DFT results

Calculations on substitutional Fe on the Pd site (site 3 of 4) in HfPd9Zn2 (#123) (1 in 18) with MACE-MPA-0 (machine-learned potential) yield a substitutional energy of 0.10 eV. With PET-OMAD-S (machine-learned potential), we obtain for substitutional S on the Te site in Bi2O2Te (#139) (1 in 5) a substitutional energy of -0.14 eV. With PET-MAD-S 1.6 (machine-learned potential), we obtain for substitutional Si on the Ga site in Sc2Pt2Ga (#71) (1 in 6) a substitutional energy of 0.01 eV. Calculations on substitutional Ba on the Cs site in CsTlIn2I4 (#10) (1 in 4) with HSE06 yield a substitutional energy of -0.04 eV. With TM, we obtain for substitutional N on the C site (next to 5 Al) in Al4Zr2C5 (#166) (1 in 15) (remark: doubtful: it includes the strain energy of another functional's geometry) a substitutional energy of -3.33 eV. Calculations on substitutional Rh on the Ta site (site 1 of 2) in 6R-TaSe2 (#160) (1 in 8) with r2SCAN (remark: doubtful: it includes the strain energy of another functional's geometry) yield a substitutional energy of 0.98 eV. With AM05, we obtain for substitutional In on the Zn site in LaZnSi (#194) (1 in 12) (remark: doubtful: it includes the strain energy of another functional's geometry) a substitutional energy of 0.27 eV. With rev-vdW-DF2, we obtain for substitutional Sn on the Al site (10-fold site) in LaAl (#63) (1 in 16) (remark: doubtful: it includes the strain energy of another functional's geometry) a substitutional energy of -0.52 eV. With PBEsol, we obtain for substitutional Zn on the In site (site 2 of 4) in Ni6CuIn5 (#187) (1 in 15) a substitutional energy of 0.11 eV. With HSE06, we obtain for Cl substituting for S in V5S4 (I4/m) (1 in 12) (remark: doubtful: it includes the strain energy of another functional's geometry) a substitutional energy of 1.89 eV. Calculations on substitutional Sb on the S site (next to 2 In and 1 Sc) in ScInS3 (#9) (1 in 18) with GAM (remark: doubtful: it includes the strain energy of another functional's geometry) yield a substitutional energy of 2.02 eV. Calculations on substitutional Pb on the Ta site in TaPd2 (#71) (1 in 9) with PBEsol yield a substitutional energy of 1.69 eV. Calculations on substitutional Sn on the Sc site (site 2 of 4) in Sr3Sc4O9 (#146) (1 in 8) with SevenNet-l3i5 (machine-learned potential) yield a substitutional energy of 5.84 eV. Calculations on substitutional Cd on the Ag site (4-fold site) in Ba2PdAg3Sb4 (#115) (1 in 12) with rev-vdW-DF2 (remark: doubtful: it includes the strain energy of another functional's geometry) yield a substitutional energy of -0.02 eV. Calculations on Bi substituting for Sb in LaAuSb (P63/mmc) (1 in 12) with r2SCAN yield a substitutional energy of 0.49 eV. With PET-OMAD-S (machine-learned potential), we obtain for substitutional In on the Au site (5-fold site) in YAu2Al4Si (#129) (1 in 8) a substitutional energy of 2.40 eV. With r2SCAN+SOC, we obtain for substitutional Ga on the Al site (next to 8 Al and 6 Mo) in Mo4Al3 (#139) (1 in 15) (remark: doubtful: it includes the strain energy of another functional's geometry) a substitutional energy of 0.30 eV. With PET-OMat-S (machine-learned potential), we obtain for substitutional Al on the Mg site in MgYZn4 (#191) (1 in 6) a substitutional energy of 0.18 eV. With PBEsol, we obtain for substitutional Zn on the In site in Hf5NbIn2 (#12) (1 in 8) (remark: doubtful: it relaxed to a cell whose proportions differ from the given one's by over 8%) a substitutional energy of 0.35 eV. Calculations on substitutional F on the O site in antiperovskite Sr3SnO (1 in 7) with r2SCAN+D3(BJ)-ATM yield a substitutional energy of 0.69 eV. Calculations on substitutional Zn on the Cu site (5-fold site) in CaCu2As2 (#67) (1 in 12) with r2SCAN+rVV10 yield a substitutional energy of 0.14 eV. Calculations on substitutional Au on the Ge site in Ge2As2Te5 (#164) (1 in 8) with r2SCAN+rVV10 yield a substitutional energy of 0.17 eV. With PET-OMAD-S (machine-learned potential), we obtain for substitutional Te on the P site in ZnSiPAs (#24) (1 in 8) a substitutional energy of 0.83 eV. With AM05, we obtain for substitutional Mn on the Y site (17-fold site) in YSi3 (#139) (1 in 8) (remark: doubtful: it includes the strain energy of another functional's geometry) a substitutional energy of 3.27 eV.